Computed values

[r²SCAN+rVV10] MoCl₅/O-terminated TiN(111), O filling the next N layer, one in three O bearing H, molecularly adsorbed at 1.08 per nm² (remark: an idealized termination; a bond of the surface opens): d_min(Mo_ads-Ti_surf) = 3.08 Å, d_min(Cl_ads-Ti_surf) = 2.39 Å, d_min(Mo_ads-H_surf) = 1.74 Å, shortest H···Cl hydrogen-bond distance (surface O-H donor) = 2.19 Å, largest Mo-Cl bond length change upon adsorption = 0.343 Å